Computed values

Q: What does r²SCAN give for trigonal InTaTiC in P-3m1?
A: The zz component of the Ti electric-field-gradient tensor in its principal axis system is 3.12 ×10²¹ V/m², the η_Q(Ti) is 0.00, the Ti quadrupolar coupling constant C_Q (absolute value) is 18.6 MHz, the Ti NQR frequency ν_NQR (highest line) is 3.99 MHz, the zz component of the Ta electric-field-gradient tensor in its principal axis system is 9.39 ×10²¹ V/m² and the η_Q(Ta) is 0.00.

Q: What does r²SCAN give for cubic Zn4RuHf in F-43m?
A: The zz component of the Hf electric-field-gradient tensor in its principal axis system is 0.00 ×10²¹ V/m², the zz component of the Ru electric-field-gradient tensor in its principal axis system is 0.00 ×10²¹ V/m², the zz component of the Zn electric-field-gradient tensor in its principal axis system is -1.01 ×10²¹ V/m², the η_Q(Zn) is 0.00, the Zn quadrupolar coupling constant C_Q (absolute value) is 2.98 MHz and the Zn NQR frequency ν_NQR (highest line) is 0.893 MHz.

Task: estimate the r²SCAN+rVV10 result for monoclinic HfPuRb2Te4 in P2/m.
Answer: zz component of the Hf electric-field-gradient tensor in its principal axis system -6.56 ×10²¹ V/m², η_Q(Hf) 0.30, Hf quadrupolar coupling constant C_Q (absolute value) 535 MHz and Hf NQR frequency ν_NQR (highest line) 114 MHz

Task: estimate the r²SCAN+rVV10 result for tetragonal PbFrCl3 in P4/mbm.
Answer: zz component of the Fr electric-field-gradient tensor in its principal axis system 13.3 ×10²¹ V/m², η_Q(Fr) 0.30, zz component of the Pb electric-field-gradient tensor in its principal axis system 1.98 ×10²¹ V/m² and η_Q(Pb) 0.00

Task: estimate the r²SCAN result for ZrCo4Rh in F-43m.
Answer: zz component of the Zr electric-field-gradient tensor in its principal axis system 0.00 ×10²¹ V/m², zz component of the Co electric-field-gradient tensor in its principal axis system -4.20 ×10²¹ V/m², η_Q(Co) 0.00, Co quadrupolar coupling constant C_Q (absolute value) 42.6 MHz, Co NQR frequency ν_NQR (highest line) 9.13 MHz and zz component of the Rh electric-field-gradient tensor in its principal axis system 0.00 ×10²¹ V/m²

Q: What does r²SCAN give for rhombohedral Ga6PdRuBa2 in R-3m?
A: The zz component of the Ba electric-field-gradient tensor in its principal axis system is -7.91 ×10²¹ V/m², the η_Q(Ba) is 0.00, the Ba quadrupolar coupling constant C_Q (absolute value) is 45.1 MHz, the Ba NQR frequency ν_NQR (highest line) is 22.6 MHz, the zz component of the Ru electric-field-gradient tensor in its principal axis system is -0.03 ×10²¹ V/m² and the zz component of the Pd electric-field-gradient tensor in its principal axis system is 3.84 ×10²¹ V/m².

Q: What does r²SCAN give for trigonal NbGa2Ba3O9 in P-3m1?
A: The zz component of the Ga electric-field-gradient tensor in its principal axis system is -0.26 ×10²¹ V/m², the η_Q(Ga) is 0.00, the Ga quadrupolar coupling constant C_Q (absolute value) is 1.08 MHz, the Ga NQR frequency ν_NQR (highest line) is 0.542 MHz and the zz component of the Nb electric-field-gradient tensor in its principal axis system is -0.03 ×10²¹ V/m².

Q: What does r²SCAN give for tetragonal Mn2Pr2O3Se2 in I4/mmm?
A: The zz component of the Mn electric-field-gradient tensor in its principal axis system is -8.44 ×10²¹ V/m², the η_Q(Mn) is 0.01, the Mn quadrupolar coupling constant C_Q (absolute value) is 67.3 MHz, the Mn NQR frequency ν_NQR (highest line) is 20.2 MHz, the zz component of the Se electric-field-gradient tensor in its principal axis system is 1.27 ×10²¹ V/m² and the η_Q(Se) is 0.00.